Simulation summary

4H-SiC (P6₃mc, hexagonal), Sn-for-C substitution (Sn_C), 4H structure, h site of the C sublattice, 1 × 10^20 charge-neutral defects per cm³ by HSE06 (partly with r2SCAN force constants) + T-matrix and Boltzmann transport (remark: the same calculation in r2SCAN missed its lab check; from a small supercell, whose images affect the defect strongly) => mean phonon-defect scattering rate from the force-constant change alone (2 THz) 0.14 ns⁻¹, mean phonon-defect scattering rate from the force-constant change alone (3 THz) 0.72 ns⁻¹, mean phonon-defect scattering rate from the force-constant change alone (4 THz) 2.5 ns⁻¹, mean phonon-defect scattering rate from the force-constant change alone (6 THz) 23 ns⁻¹, mean phonon-defect scattering rate from the force-constant change alone (8 THz) 200 ns⁻¹, mean phonon-defect scattering rate from the force-constant change alone (12 THz) 100 ns⁻¹